Calculated properties

At the r²SCAN level, scandium trialuminide (Al3Sc) (Pm-3m) (L12 structure, under a constant hydrostatic tension of 2 GPa, in tension along [100], other stresses relaxed, stress and strain counted from the hydrostatic state) (remark: past the first instability in r2SCAN) shows an enthalpy change ΔH at a tensile strain of 12.5% of 115.1 meV/atom, an enthalpy change ΔH at a tensile strain of 15% of 152.3 meV/atom, an enthalpy change ΔH at a tensile strain of 17.5% of 191.1 meV/atom, an enthalpy change ΔH at a tensile strain of 20% of 231.7 meV/atom, an enthalpy change ΔH at a tensile strain of 22.5% of 274.1 meV/atom and an enthalpy change ΔH at a tensile strain of 25% of 317.8 meV/atom.